M06-SX gives Ba₄Mg₄AsP₃O₂ in Amm2 (remark: doubtful: it includes the strain energy of another functional's geometry) an energy of mixing from Ba2Mg2As2O and Ba2Mg2P2O in the I4/mmm structure of 1.757 meV/atom.